DFT results

[ωB97M-V//r2SCAN+rVV10] a-HfO2 (6.7 OH/nm²), reaction O-H* + HfCl4 → O-HfCl3* + HCl at a full inhibitor layer of 1,2,4-triazole (bound by triazole + OH* → C2H2N3* + H2O; 4.2 per nm²), 1.19 nm² supercell (remark: not checked against measurements; one patch of a glass that a learned potential made): reaction energy from the separated reactants to the separated products = 0.88 eV
[r2SCAN+rVV10] bare Mo(110), reaction [O]* + Mo(cht)(CO)3 → [O]Mo(cht)(CO)2* + CO (Mo(cht)(CO)3 = tricarbonyl(cycloheptatriene)molybdenum) at a full inhibitor layer of acetic acid (bound by AcOH → C2H3O* + O* + ½ H2; 3.9 per nm²), 1.54 nm² cell (remark: not checked against measurements; a spectator ligand has slipped on or left its metal): reaction energy with the products still adsorbed, referenced to the separated reactants = -0.07 eV
[RPBE//r2SCAN+rVV10] clean TiN(100), reaction Hf(MeCp)2Me2 → C14H19Hf* + H* (by C-H scission, with the H going to the surface's N; Hf(MeCp)2Me2 = dimethylbis(methylcyclopentadienyl)hafnium), 1.78 nm² supercell (remark: not checked against measurements): reaction energy with the products still adsorbed, referenced to the separated reactants = 1.96 eV
[ωB97M-V//r2SCAN+rVV10] methylated a-SiO2 (SiOCH model) with 2.8 Si-CH3 and 1.4 OH per nm², reaction O-H* + Ni(dmap)2 → O-Ni(dmap)* + Hdmap (Ni(dmap)2 = bis(1-dimethylamino-2-propoxo)nickel), 1.45 nm² supercell (remark: not checked against measurements; one patch of a glass that a learned potential made; the slab may have a lower form): reaction energy with the products still adsorbed, referenced to the separated reactants = -1.47 eV, reaction energy from the separated reactants to the separated products = 0.02 eV, gaseous product desorption energy = 1.49 eV
[r2SCAN+rVV10] bare Cu(111), reaction [C6H6N]* + HfCp2Me2 → Me* + [C6H6N]Hf(C5H5)2Me (HfCp2Me2 = bis(cyclopentadienyl)dimethylhafnium) at a full inhibitor layer of aniline (bound by aniline → C6H6N* + ½ H2; 5.4 per nm²), less one molecule per cell,, 1.48 nm² cell (remark: not checked against measurements; a surface atom is drawn up, over an unknown barrier): reaction energy with the products still adsorbed, referenced to the separated reactants = 0.56 eV, reaction energy from the separated reactants to the separated products = 1.76 eV
[rev-vdW-DF2//r2SCAN+rVV10] wurtzite ZnO(0001) surface hydroxylated with 5.6 OH/nm² at bridging sites, reaction MoCl5 → MoCl3* + Cl* + Cl* (in which further bonds part too), 1.08 nm² supercell (remark: not checked against measurements; other bonds change too; the polar slab has an unscreened field): ΔE, separated reactants → adsorbed products, annealed surface = -5.32 eV
[r2SCAN+rVV10] bare cubic TaN(100), distorted, reaction HfCpCl3 → C5H4Cl3Hf* + H* (by C-H scission, with the H going to the surface's N; HfCpCl3 = trichloro(cyclopentadienyl)hafnium), 1.54 nm² supercell (remark: not checked against measurements; a structure isn't fully relaxed; the ideal slab's distortion is peculiar to this cell): ΔE, separated reactants → adsorbed products, annealed surface = -3.13 eV
[r2SCAN+rVV10] β-Si3N4(0001) with 6.0 OH and 6.0 NH per nm², carrying the product of O-H* + RuCp2 → O-Ru(C5H5)* + CpH, reaction Ru(C5H5)* + H2 → RuH* + CpH, 1.50 nm² supercell (remark: not checked against measurements; the slab has a lower form): reaction energy from the separated reactants to the separated products = 2.64 eV
[optB88-vdW//r2SCAN+rVV10] W(110) with a (2×1) array of threefold-coordinated O adatoms at a coverage of 0.5 ML, reaction Hf(NMe2)4 → C8H23HfN4* + H* (by C-H scission, on the surface's metal atoms; Hf(NMe2)4 = tetrakis(dimethylamido)hafnium) at a full inhibitor layer of aniline (bound by aniline → C6H6N* + ½ H2; 3.5 per nm²), 1.70 nm² supercell (remark: not checked against measurements; a product has no bond to the surface, and might desorb): reaction energy with the products still adsorbed, referenced to the separated reactants = -0.20 eV
[rev-vdW-DF2//r2SCAN+rVV10] wz-CoO(0001) with 5.7 bridging OH nm⁻², as a model of the native oxide on cobalt, reaction Ru(tmm)(CO)3 → Ru(tmm)(CO)2* + CO (Ru(tmm)(CO)3 = tricarbonyl(trimethylenemethane)ruthenium) at a full inhibitor layer of ethanol (bound by EtOH + OH* → C2H5O* + H2O; 5.7 per nm²), less one molecule per cell,, 1.40 nm² supercell (remark: not checked against measurements; this method nearly closes the oxide's gap): reaction energy with the products still adsorbed, referenced to the separated reactants = 2.05 eV, reaction energy from the separated reactants to the separated products = 2.06 eV
[r2SCAN+rVV10] amorphous MoO3 with an OH density of 4.1 nm⁻², as a model of native Mo oxide, reaction C6H11* + H2O → C6H12O + H* at a full inhibitor layer of 3-hexyne (bound by hexyne + H* → C6H11*; 2.7 per nm²), 1.46 nm² supercell (remark: this method missed its lab check on layers' densities and losses; one patch of a glass that a learned potential made): reaction energy from the separated reactants to the separated products = 0.58 eV
[r2SCAN+rVV10] disordered RuO2/Ru(0001) with 3.8 OH nm⁻², a stand-in for ruthenium's native oxide, reaction [C4H9S]* + MoCl5 → Cl* + [C4H9S]MoCl4 at a full inhibitor layer of butanethiol (bound by BuSH + OH* → C4H9S* + H2O; 3.8 per nm²), 1.57 nm² supercell (remark: not checked against measurements; one patch of a glass that a learned potential made): reaction energy from the separated reactants to the separated products = 0.32 eV
[rev-vdW-DF2//r2SCAN+rVV10] Ru(0001), with a quarter layer of O in hcp hollows (2×2), reaction HfCp(NMe2)3 → Hf(NMe2)3* + C5H5* (HfCp(NMe2)3 = (cyclopentadienyl)tris(dimethylamido)hafnium), 1.01 nm² cell (remark: not checked against measurements): ΔE, separated reactants → adsorbed products, annealed surface = -2.48 eV
[optB88-vdW//r2SCAN+rVV10] 2×1 reconstruction of Si(100) with one NH2 and one H coadsorbed on each dimer and NH2 at the same end of every dimer in a row, reaction Ru(tmm)(CO)3 → Ru(tmm)(CO)2* + CO (Ru(tmm)(CO)3 = tricarbonyl(trimethylenemethane)ruthenium) at a full inhibitor layer of butanethiol (bound by BuSH + NH2* → C4H9S* + NH3; 3.4 per nm²), less one molecule per cell,, 1.18 nm² supercell (remark: not checked against measurements): reaction energy with the products still adsorbed, referenced to the separated reactants = 0.84 eV
[r2SCAN+rVV10] Pt (111), bare, reaction Ru(tmm)(CO)3 → C7H5O3Ru* + H* (by C-H scission; Ru(tmm)(CO)3 = tricarbonyl(trimethylenemethane)ruthenium) at a full inhibitor layer of pyridine (bound by pyridine → C5H4N* + ½ H2; 4.2 per nm²), less one molecule per cell,, 1.67 nm² supercell (remark: not checked against measurements; the inhibitors move aside, over an unknown barrier): reaction energy with the products still adsorbed, referenced to the separated reactants = -1.82 eV
[r2SCAN+rVV10] NiSi(010) (bare, space group Pnma, shortest axis b), reaction [C4H9S]* + MoO2Cl2 → Cl* + [C4H9S]MoO2Cl at a full inhibitor layer of butanethiol (bound by BuSH → C4H9S* + H*; 4.4 per nm²), less one molecule per cell,, 1.13 nm² supercell (remark: not checked against measurements; other bonds change too; the reference layer relaxed to a lower form; the slab has a lower form): reaction energy with the products still adsorbed, referenced to the separated reactants = -0.66 eV, reaction energy from the separated reactants to the separated products = 0.15 eV